Si3N4/Si(111), N atom (bonded to 1 H at 1.02 Å and 3 Si at 1.82 to 1.88 Å; 5.2 Å into the amorphous Si3N4 from the interface) in a stack | PBEsol ΔSCF on HSE06 geometries (remark: atoms' shifts narrowly missed their lab check; one small model of the interface) | N 1s BE shift (reference: mean peak position inside the amorphous Si3N4 film) 1.91 eV | N 1s binding energy shift without final-state screening, measured from the average line inside the amorphous Si3N4 1.81 eV | electronic relaxation contribution to the N 1s BE shift from the average over interior nitrogen atoms of the amorphous Si3N4 0.10 eV
clean Rh(111) surface, N atom (in H3NSi3; bonded to 3 Si, and to Rh of the surface) of reacted trisilylamine (split into H3NSi3 (on Rh) and 6 × H (on Rh)), coverage 1.01 per nm² | PBEsol ΔSCF on r2SCAN+rVV10 geometries (remark: not checked against measurements; other products may be lower) | ΔBE(N 1s) vs. N bonded to 3 Si in gas-phase SiH3(NSi2H6), after adding the work function Φ of the adsorbate-free surface -1.46 eV
clean m-HfO2(-111), N atom (bonded to 2 C, and to Hf of the surface) of intact adsorbed pyridine, coverage 0.76 per nm² | HSE06 ΔSCF on r2SCAN+rVV10 geometries (remark: not checked against measurements) | core-level N 1s binding-energy shift (relative to N bonded to 2 C in gaseous pyridine) 0.79 eV
a-InGaZnO4 with OH coverage of 6.9 nm⁻², N atom (in C6H17N2OZr; bonded to 2 C and Zr, and to Ga of the surface) of the adsorbed product of the step O-Zr(NEtMe)3* + H2O → O-Zr(NEtMe)2(OH)* + HNEtMe (earlier: Zr(NEtMe)4 binds at O-H and loses NEtMe as HNEtMe), coverage 0.86 per nm² | r2SCAN ΔSCF on r2SCAN+rVV10 geometries (remark: not checked against measurements; one small patch, and a learned potential made the glass; the surface is metastable, as it has a lower form; the product may have lower forms) | N 1s CLS vs. N bonded to 2 C and Zr in gaseous tetrakis(ethylmethylamido)zirconium(IV) 0.82 eV | initial-state part of the N 1s shift (relative to N bonded to 2 C and Zr in gaseous Zr(NEtMe)4) 1.65 eV | final-state (screening) part of the N 1s shift (relative to N bonded to 2 C and Zr in gaseous Zr(NEtMe)4) -0.83 eV
Si(100)-(2×1):Cl with Cl–Si–Si–Cl dimers, N atom (bonded to H and 2 C) of intact adsorbed imidazole, coverage 0.85 per nm² | r2SCAN ΔSCF on r2SCAN+rVV10 geometries (remark: not checked against measurements; a bond of the surface opens; less sure, as electrons probably drifted into a level that the hole pulls down) | core-level N 1s binding-energy shift (relative to N bonded to H and 2 C in gaseous imidazole) 0.71 eV | final-state (screening) part of the N 1s shift (relative to N bonded to H and 2 C in gaseous imidazole) -1.86 eV
clean (0001) surface of β-Si3N4, N atom (bonded to 2 C, and to Si of the surface) of intact adsorbed pyridine, coverage 0.67 per nm² | r2SCAN ΔSCF on r2SCAN+rVV10 geometries (remark: not checked against measurements; the surface is metastable, as it has a lower form) | core-level N 1s binding-energy shift (relative to N bonded to 2 C in gaseous pyridine) -0.91 eV | initial-state part of the N 1s shift (relative to N bonded to 2 C in gaseous pyridine) 0.68 eV | final-state (screening) part of the N 1s shift (relative to N bonded to 2 C in gaseous pyridine) -1.59 eV
silanol-terminated SiO2 (α-cristobalite, (101) face) with 4.9 single ≡Si–OH sites per nm², N atom (in C4H12N2Si; bonded to 2 C and Si; N-C 1.45 Å, N-Si 1.69 Å) of the adsorbed product of the step O-SiH(NMe2)2* + H → O-SiH(NMe2)(NMeCH2)* + H2 (earlier: SiH(NMe2)3 binds at O-H and loses NMe2 as HNMe2), coverage 0.61 per nm² | PBEsol ΔSCF on r2SCAN+rVV10 geometries (remark: not checked against measurements; the product may have lower forms) | N 1s BE shift relative to N coordinated to 2 C and one Si in tris(dimethylamino)silane (TDMAS) vapor 0.36 eV
bare Mo(110), N atom (bonded to 2 C and Si, and to Mo of the surface) of intact adsorbed SiH3(NiPr2), coverage 0.89 per nm² | PBEsol ΔSCF on r2SCAN+rVV10 geometries (remark: not checked against measurements; at best metastable, as a reacted form is lower) | vacuum-referenced N 1s BE shift (adsorbate-free substrate's work function added) from the gas-phase SiH3(NiPr2) value for N with bonds to 2 C and Si -0.28 eV
monoclinic HfO2(010) between TiN(001) electrodes with 3.7 more O per nm², N atom (bonded to 6 Ti at 2.08 to 2.17 Å; 3.0 Å from the defect's centre; 2.1 Å into the electrode from the electrode's outer plane) at an N vacancy (4.2 Å into the electrode from the electrode's outer plane) in a stack | LAK ΔSCF on r2SCAN geometries (remark: atoms' shifts narrowly missed their lab check; one small model of the interface) | XPS binding-energy shift of N 1s from the same atom's defect-free value 0.17 eV
Si3N4 on the polar faces of GaN, N atom (bonded to 2 Si at 1.74 to 1.75 Å and 1 Ga at 1.92 Å; 3.0 Å from the defect's centre; 1.1 Å into the amorphous Si3N4 from the interface at the Ga face (0001) of GaN) at an N vacancy (charge 0; spin moment 1 μB; 1.4 Å into the GaN from the interface at the Ga face (0001) of GaN) in a stack | PBEsol ΔSCF on HSE06 geometries (remark: atoms' shifts narrowly missed their lab check; one small model of the interface; the mean of any spin-split line; includes this model's interface dipole) | N 1s XPS peak shift towards higher binding energy from the mean peak position inside defect-free GaN -0.24 eV
clean (010)-oriented NiSi surface (Pnma convention, b shorter than a and c), N atom (bonded to 2 H and N) of intact adsorbed N2H4, coverage 0.89 per nm² | RPBE ΔSCF on r2SCAN+rVV10 geometries (remark: not checked against measurements; the thin slab distorts; the surface is metastable, as it has a lower form; at best metastable, as a reacted form is lower) | N 1s binding energy shift with respect to N bound to 2 H and another N in gaseous N2H4 (adsorbate-free surface's work function added) -1.37 eV
a-Al2O3 with OH coverage of 7.2 nm⁻², N atom (bonded to 2 C, and to Al of the surface) of intact adsorbed imidazole, coverage 0.90 per nm² | PBEsol ΔSCF on r2SCAN+rVV10 geometries (remark: not checked against measurements; one small patch, and a learned potential made the glass; the surface is metastable, as it has a lower form) | core-level N 1s binding-energy shift (relative to N bonded to 2 C in gaseous imidazole) 1.07 eV
(2×2)-O_hcp/Ru(0001) at θ_O = 0.25, N atom (bonded to 2 C and Hf; one of 2 alike) of intact adsorbed Hf(NMe2)4, coverage 0.99 per nm² | PBEsol ΔSCF on r2SCAN+rVV10 geometries (remark: not checked against measurements) | ΔBE(N 1s) vs. N bonded to 2 C and Hf in Hf(NMe2)4(g) after adding Φ of the adsorbate-free surface -0.07 eV
clean W(110) surface, N atom (bonded to C and N, and to W of the surface) of intact adsorbed 1,2,4-triazole, coverage 0.88 per nm² | PBEsol ΔSCF on r2SCAN+rVV10 geometries (remark: not checked against measurements) | core-level N 1s binding-energy shift (relative to N bonded to C and N in gaseous triazole, after adding the adsorbate-free surface's work function) -2.08 eV
Si2N2O/Si(001), N atom (bonded to 3 Si at 1.68 to 1.72 Å; 3.7 Å into the amorphous Si2N2O from the interface) in a stack | r2SCAN ΔSCF on HSE06 geometries (remark: atoms' shifts narrowly missed their lab check; one small model of the interface) | N 1s BE shift (reference: mean peak position inside the amorphous Si2N2O film) -0.62 eV
bare TiN(100), N atom (bonded to 3 H, and to Ti of the surface) of intact adsorbed NH3, coverage 0.86 per nm² | RPBE ΔSCF on r2SCAN+rVV10 geometries (remark: not checked against measurements) | ΔBE(N 1s) vs. N bonded to 3 H in gas-phase NH3, after adding the work function Φ of the adsorbate-free surface -2.23 eV